| Compound | Space group | Case | Functional | Remark | Result |
|---|---|---|---|---|---|
| Al<sub>2</sub>CO | P-4m2 | -1% isotropic strain within the (001) plane | r2SCAN | - | average volume per atom 11.0 Å³ per atom |
| Sc4Zn3AgSn4 | Imm2 | - | N12 | - | formation enthalpy -0.50 eV per atom |
| Ba<sub>2</sub>Zn<sub>2</sub>PSbF<sub>2</sub> | P4mm | - | PBEsol | - | formation enthalpy -1.85 eV per atom |
| Sn<sub>2</sub>Si<sub>3</sub>C<sub>4</sub>Ge | R3m | at p = 6 GPa | HSEsol | - | average volume per atom 13.6 Å³ per atom |
| Pd<sub>3</sub>Pt<sub>3</sub>GeSi<sub>2</sub> | P-6 | - | PBEsol | - | elastic modulus C<sub>33</sub> 229.1 GPa; elastic modulus C<sub>44</sub> 93.61 GPa; Poisson's ratio (Voigt–Reuss–Hill average) 0.376; longitudinal wave speed c<sub>L</sub> in a polycrystal 4.693 km/s; polycrystalline transverse sound velocity 2.091 km/s; Θ<sub>D</sub> (elastic) 288.4 K |
| Cd<sub>3</sub>Hg<sub>2</sub>SeTe<sub>4</sub> | R3m | - | TASK | - | reciprocal of the direction-averaged inverse hole effective mass 0.138 m₀ |
| CN<sub>2</sub>OS<sub>2</sub> | P2<sub>1</sub>2<sub>1</sub>2<sub>1</sub> | at p = 2 GPa | HSE06+D3(BJ) | - | average volume per atom 15.5 Å³ per atom |
| zinc blende BeTe | - | uniaxial strain ∥ [110]: -2.25% | PET-OMat-S (machine-learned potential) | - | frequency of the lowest Γ-point optical mode (negative values denote imaginary frequencies) 460.7 1/cm; average lattice thermal conductivity at room temperature 81.08 W m-1 K-1; mean κ<sub>lat</sub> of the monoisotopic crystal at room temperature 159.5 W m-1 K-1 |
| Ba<sub>3</sub>HfSn<sub>2</sub>O<sub>9</sub> | P-3m1 | - | SevenNet-l3i5 (machine-learned potential) | - | G<sub>H</sub> 92.21 GPa; E<sub>VRH</sub> 228.8 GPa; elastic modulus C<sub>11</sub> 268.9 GPa; elastic modulus C<sub>12</sub> 85.30 GPa; elastic modulus C<sub>13</sub> 86.58 GPa; elastic modulus C<sub>33</sub> 268.9 GPa |
| Cd<sub>5</sub>S<sub>2</sub>Se<sub>3</sub> | R3m | - | rev-vdW-DF2 | - | formation enthalpy -0.62 eV per atom |
| Mg<sub>5</sub>Y<sub>3</sub> | I4/mmm | - | rev-vdW-DF2 | - | formation enthalpy -0.09 eV per atom |
| Fe<sub>6</sub>Sn<sub>3</sub>SiGe<sub>2</sub> | Immm | - | r2SCAN | - | longitudinal wave speed c<sub>L</sub> in a polycrystal 4.885 km/s; polycrystalline transverse sound velocity 1.731 km/s; Θ<sub>D</sub> (elastic) 248.6 K |
| HfTiB<sub>4</sub> | P6/mmm | - | PET-OMAD-S (machine-learned potential) | - | average volume per atom 9.1 Å³ per atom |
| LaAuPb | P6<sub>3</sub>mc | - | HSE06 | - | average volume per atom 27.1 Å³ per atom |
| Ba<sub>4</sub>SrO<sub>5</sub> | I4/m | [110], [001] shear strain component = +1.12% | MN15 | - | computed minimum vertical band gap 4.965 eV |
| Si<sub>3</sub>Ge<sub>7</sub> | R3m | - | PBEsol | without LO-TO splitting | top zone-centre optical mode 467 1/cm |
| ZnSiGeO5 | C2/c | - | AK13 | - | ε<sub>∞</sub> (isotropic average) 3.197; orientationally averaged refractive index in the long-wavelength limit 1.788 |
| In4SSe3Te2 | R3m | - | rVV10 | - | average volume per atom 27.8 Å³ per atom |
| AlGa<sub>3</sub>N<sub>4</sub> | I-42m | - | r2SCAN | - | average volume per atom 11.1 Å³ per atom |
| MgInBi | F-43m | - | WC | - | formation enthalpy -0.08 eV per atom |
| TaNbVN<sub>3</sub> | P3 | - | MS2 | doubtful: it includes the strain energy of another functional's geometry | formation enthalpy -1.15 eV per atom |
| HfTa<sub>2</sub>Nb<sub>2</sub> | C2/m | - | optB88-vdW | - | density of states N(E) averaged over approximately E<sub>F</sub> ± 0.2 eV 1.456 states/eV per atom |
| B2AsSb | R3m | +2.4% biaxial strain in the (0001) plane | TM | - | elastic strain energy 16.12 meV atom⁻¹; average in-plane normal stress (+ tensile, − compressive) 6.620 GPa |
| SrCaTe<sub>2</sub> | R-3m | - | PBEsol | - | average volume per atom 33.5 Å³ per atom |